Calculated properties

rocksaline MgMoN<sub>2</sub> | r²SCAN | shear modulus: 202 GPa | Young's modulus: 483 GPa
KAgSn3 (I4mm) | r²SCAN | volume: 28.8 Å³ per atom
strontium gadolinium oxide SrGd<sub>2</sub>O<sub>4</sub> (Pnma), (302) face | r²SCAN | surface energy: 1.13 J/m²
holmium platinum arsenide HoPtAs (P6<sub>3</sub>/mmc) | rev-vdW-DF2 | density: 12.21 g/cm³ | energy above competing phases: 7 meV/atom | states at Fermi level: 0.21 per eV per atom
tantalum carbide Ta<sub>2</sub>C (P-31m), (11-21) face | r²SCAN | work function: 4.51 eV
Zr5Si2Sb2 (Cmce) | r²SCAN | shear modulus: 32 GPa | Young's modulus: 87 GPa
gadolinium scandium sulfide GdScS<sub>3</sub> (Pnma) | Boltzmann equation in r2SCAN | share of the lattice thermal conductivity that is tunnelling between modes at 300 K by the Boltzmann equation in r2SCAN: 13.00 % | mean width of the phonons, as a share of their frequency, in r2SCAN at 300 K: 2.3 %
matsubaraite (Sr<sub>4</sub>Ti<sub>5</sub>Si<sub>4</sub>O<sub>22</sub>) (C2/m), (311) face | r²SCAN | ionization energy: 6.47 eV
intermetallic BaMg<sub>6</sub>Zn<sub>2</sub> (P2/m) | r2SCAN, from the optical spectrum | plasma energy of the free electrons: 4.88 eV
sodium strontium germanide NaSr<sub>4</sub>Ge<sub>3</sub> (I4/mcm), start: r²SCAN | G0W0 from r2SCAN | lifetime of electrons at 2 eV by G0W0: 4.0 fs | inelastic mean free path of electrons at 2 eV by G0W0: 1.1 nm | lifetime of holes at 2 eV by G0W0: 1.3 fs | inelastic mean free path of holes at 2 eV by G0W0: 0.4 nm | inelastic mean free path of electrons at 5 eV by G0W0: 0.4 nm
intermetallic Co<sub>3</sub>InSn<sub>2</sub>(30-31) surface (P6/mmm) | PBEsol | work function: 4.49 eV
intermetallic TaW<sub>3</sub> (Fm-3m) | the Boltzmann equation for a metal (r2SCAN, scaled by Ziman's formula, with PBEsol's spin-orbit correction) | phonon-limited resistivity at 77 K by Ziman's formula: 0.67 μΩ cm
cesium praseodymium mercury telluride CsPrHgTe<sub>3</sub> (Cmcm) | r2SCAN+rVV10 (remark: 4f levels left out) | theoretical band gap: 1.27 eV
LiTiGa6 (P4/mmm) | r²SCAN | volume: 15.9 Å³ per atom
intermetallic MgTi<sub>3</sub>Ni<sub>4</sub> (R-3m) | OFR2 | density: 6.27 g/cm³ | states at Fermi level: 0.82 per eV per atom
Ti3GeO8 (P2/m) | r2SCANh, of the electrons alone, at long wavelengths | birefringence: 0.261 | refractive index: 2.377